DFT results

compound  symmetry  method  remark  result  experimental value
MnCo  Pm-3m, cubic  r²SCAN  -  maximum local magnetic moment 3.02 μB; spontaneous magnetization 2.05 T; absolute spin polarisation at the Fermi level 85 %; E(lowest non-FM order) − E(FM) 47.9 meV per magnetic atom  -
IrVO4  I41md, tetragonal  r2SCAN+U  -  maximum local magnetic moment 0.82 μB; absolute spin polarisation at the Fermi level 70 %  -
Lu4V3IrB16  Pm, monoclinic  HSE06  the magnetic order is undecided  maximum local magnetic moment 1.36 μB; spontaneous magnetization 0.00 T; E(lowest non-FM order) − E(FM) -53 meV per magnetic atom  -
Mn5Fe2  C2/c, monoclinic  r²SCAN  -  maximum local magnetic moment 3.58 μB; spontaneous magnetization 0.00 T; absolute spin polarisation at the Fermi level 0.00 %  -
KFeS2  Pbca, orthorhombic  r²SCAN  -  maximum local magnetic moment 3.38 μB; spontaneous magnetization 0.00 T; E(lowest non-FM order) − E(FM) -539 meV per magnetic atom  KFeS2 (C2/c): ordered moment 2.43 μB (for Fe, moment 13 deg from chain axis)
Mn2Co4GeSi  R-3m, rhombohedral  r²SCAN  -  maximum local magnetic moment 3.11 μB; spontaneous magnetization 1.30 T; absolute spin polarisation at the Fermi level 97 %; E(lowest non-FM order) − E(FM) 167 meV per magnetic atom  -
MnFeNi4  C2/m  r²SCAN  -  maximum local magnetic moment 3.46 μB; spontaneous magnetization 1.57 T; absolute spin polarisation at the Fermi level 49 %; E(lowest non-FM order) − E(FM) 24 meV per magnetic atom  -
Ho6ReO12  R-3, rhombohedral  r²SCAN  4f moments left out; the magnetic order is undecided  maximum local magnetic moment 0.46 μB; spontaneous magnetization 0.05 T; E(lowest non-FM order) − E(FM) 0.0 meV per magnetic atom  -
KNaRuOsO6  R-3, rhombohedral  r2SCAN+rVV10  -  maximum local magnetic moment 1.27 μB  -
Nb2V5Cd7  P4/mmm, tetragonal  r²SCAN  the magnetic order is undecided  maximum local magnetic moment 0.61 μB; spontaneous magnetization 0.00 T; absolute spin polarisation at the Fermi level 0.00 %; E(lowest non-FM order) − E(FM) -1 meV per magnetic atom  -
Ba2Fe4OS5  Pmc21, orthorhombic  r²SCAN  -  maximum local magnetic moment 3.10 μB; spontaneous magnetization 0.00 T; E(lowest non-FM order) − E(FM) -181.5 meV per magnetic atom  -
CuCo2P2N5  Cmc21, orthorhombic  r2SCAN+rVV10  -  maximum local magnetic moment 2.23 μB; spontaneous magnetization 0.00 T; E(lowest non-FM order) − E(FM) -99 meV per magnetic atom  -
Cs2MnO4  Pnma, orthorhombic  r2SCAN+U  the magnetic order is undecided  maximum local magnetic moment 0.82 μB; spontaneous magnetization 0.08 T; E(lowest non-FM order) − E(FM) 0.0 meV per magnetic atom  -
Li2Ba3Fe4As6  C2/m, monoclinic  r²SCAN  -  maximum local magnetic moment 3.04 μB; spontaneous magnetization 0.00 T; E(lowest non-FM order) − E(FM) -333 meV per magnetic atom  -
CuCdO2  P4/mmm, tetragonal  r2SCAN+U  -  maximum local magnetic moment 0.58 μB; spontaneous magnetization 0.00 T; E(lowest non-FM order) − E(FM) -176 meV per magnetic atom  -
Ni2CrVO6  R3, rhombohedral  r2SCAN+U  -  maximum local magnetic moment 2.30 μB; spontaneous magnetization 0.12 T; E(lowest non-FM order) − E(FM) -55 meV per magnetic atom  -